First-principles data

rhombohedral Y₈As₄P₃S in R3̄m, neutral vacancy on the Y sublattice (next to 3 As, 2 P and 1 S), 32-atom cell; HSEsol; density of states within about 0.4 eV of the Fermi energy: 0.170 states/eV per atom
tetragonal AuAg₁₅In₄ in P4/mmm, Ga incorporated on the In sublattice (site 2 of 2), 1 in 8; DFT-r2SCAN; a-axis length: 4.163 Å; unit-cell parameter c: 20.77 Å; ΔV/V (per-atom volumes): -0.747 %
tetragonal Ba₄CaF₁₀ in I4/m, neutral vacancy on the F sublattice (7-fold site), 30-atom cell; DFT-r2SCAN; net spin magnetic moment per cell: 1 μB; largest local magnetic moment (spin contribution): 0.042 μB
orthorhombic YSc₃In₂N₆ in Amm2, neutral vacancy on the N sublattice (next to 2 In, 3 Sc and 1 Y), 24-atom cell, from the pure elements; r2SCAN+rVV10 (remark: doubtful: it includes the strain energy of another functional's geometry); formation energy: 2.96 eV
orthorhombic La₂AgCu in Pmn2₁, Au incorporated on the Ag sublattice, 1 in 8; DFT-r2SCAN; a-axis length: 4.792 Å; b lattice parameter: 7.702 Å; unit-cell parameter c: 5.804 Å; average of the 9 shortest interatomic distances from the doping site: 3.095 Å; ΔV/V (per-atom volumes): -0.175 %
Pt2Au in I4/mmm, (110) surface, 7.9 Å film; DFT-HSE06; density of states within about 0.2 eV of the Fermi energy: 0.662 states/eV per atom
orthorhombic Cs₂ZnCl₃F₂ in Amm2; DFT-PBEsol; density of states within about 0.4 eV of the Fermi energy: 1.027 states/eV per atom
monoclinic Al₅P₄As in Cm, (010) surface, 3.9 Å film; r2SCAN+D4; calculated band gap Eg: 2.58 eV
hexagonal BaRh₃Ge₂ in P6/mmm, As incorporated on the Ge sublattice, 1 in 12; DFT-HSE06; density of states within about 0.4 eV of the Fermi energy: 0.258 states/eV per atom
tetragonal In₆GaBi in P4/mmm; DFT-HSE06; density of states within about 0.4 eV of the Fermi energy: 0.410 states/eV per atom
monoclinic Cd₃Zn₄SSe₆ in Cm; DFT-r2SCAN; ΔHf: -0.81 eV atom⁻¹
Ti2Pt2GeSi in R3m, neutral Pt-on-Si antisite (site 1 of 2), 48-atom cell, from the pure elements; SCAN+rVV10 (remark: doubtful: it includes the strain energy of another functional's geometry); formation energy: 2.55 eV
orthorhombic Cs₂Ni₃S₄ in Fmmm, (110) surface, 7.6 Å film; DFT-PBEsol; largest local magnetic moment (spin contribution): 0.464 μB
CaPt4Ag in F-43m, neutral H interstitial, 24-atom cell; DFT-r2SCAN; density of states within about 0.4 eV of the Fermi energy: 0.503 states/eV per atom
tetragonal Pb₂CdSnTe₄ in P4mm, (110) surface, 9.5 Å film; DFT-r2SCAN; surface formation energy: 0.22 J m⁻²
orthorhombic Mg₂InBi in Pmmn, (001) surface, 10.5 Å film; SOGGA; workfunction: 3.63 eV
tetragonal Ni₂AuCu in P4mm, (110) surface, 5.7 Å film; WC; density of states within about 0.2 eV of the Fermi energy: 1.317 states/eV per atom; spin polarization near the Fermi level: -74.75 %; largest local magnetic moment (spin contribution): 0.625 μB
hexagonal Hf₃GaN₂ in P6₃/mmc; DFT-HSE06; compression modulus: 197 GPa
monoclinic ZnGePAs in Cc, S incorporated on the P sublattice, 1 in 8; r2SCAN+D3(BJ)-ATM+SOC (remark: doubtful: it includes the strain energy of another functional's geometry); substitution energy: 0.39 eV
Nb4W3C3N4 in P3m1, Zr substituting for W (site 3 of 3), 16.7% Zr; DFT-PBEsol; density of states within about 0.4 eV of the Fermi energy: 0.258 states/eV per atom
tetragonal VAu₈ in I4/mmm, (001) surface, 4.0 Å film; DFT-HSE06 (remark: not the ground state); net spin moment: 0.33 μB per atom
monoclinic MnSb₄Se₇ in C2/m, neutral vacancy on the Sb sublattice (6-fold site), 36-atom cell; DFT-PBEsol (remark: not the ground state; doubtful: the moment doesn't fit the electron count, so bands are partly filled on this k-mesh); net spin magnetic moment per cell: 12.28 μB; largest local magnetic moment (spin contribution): 3.786 μB
orthorhombic CoNi₄Ag₃ in Cmmm; DFT-PBEsol; crystallographic density Dx: 10.06 g cm⁻³; mean nearest-neighbour (NN) spacing: 2.556 Å; a-axis length: 7.274 Å; b lattice parameter: 7.600 Å; unit-cell parameter c: 3.688 Å; average nearest-neighbor distance around Ni (CN = 12): 2.623 Å
triclinic SrMg₁₁Pt in P1̄, neutral Sr on the Mg site (next to 8 Mg and 2 Pt), 26-atom cell, from the pure elements; PET-OMat-S (machine-learned potential); formation energy: 1.31 eV